formula; system; method; ionization potential [eV]
chalcopyrite CuBSe2; (110)-oriented surface, t_film = 9.3 Å; DFT-LDA; 5.34